DFT results

BaSb2O6 (C2/m) was studied in r2SCAN+D3(BJ), where its ΔEf equals -1.96 eV/atom.
Fe3PdC (Pm-3m) was studied in r²SCAN, where its ΔEf equals 0.07 eV/atom.
Within r²SCAN, PbSn2HgTe4 (P2/m) is found to have a ΔEf of -0.26 eV/atom.
Within r2SCAN+SOC, Zr4Hf4SiGe3 (I4mm) is found to have a ΔEf of -0.68 eV/atom.
Within AM05, Ca6Mg3AgAu2 (Cmmm) is found to have a ΔEf of -0.32 eV/atom.
LaSi2 (P6/mmm) was studied in RPA@r2SCAN, where its ΔEf equals -0.56 eV/atom. Experimentally, LaSi2 (I41/amd) has a formation enthalpy of -44.4 kcal/mol (298 K).
Cd2SnS3 (Immm) was studied in r²SCAN, where its ΔEf equals -0.62 eV/atom.
Within r2SCAN+D3(BJ), Hf2TaSe4Te2 (P3m1) is found to have a ΔEf of -1.13 eV/atom.
Ta8Si3C (P422) was studied in OFR2 (remark: doubtful: it includes the strain energy of another functional's geometry), where its ΔEf equals -0.40 eV/atom.
Within r²SCAN, Sr2ScNbO6 (Fm-3m) is found to have a ΔEf of -3.45 eV/atom.
Y2ScGaN4 (Pmmm) was studied in GGA-PBEsol, where its ΔEf equals -1.30 eV/atom.
Within PET-OMat-S (machine-learned potential), Sn2S3Te (Pmn21) (remark: doubtful: it includes the strain energy of another functional's geometry) is found to have a ΔEf of -0.26 eV/atom.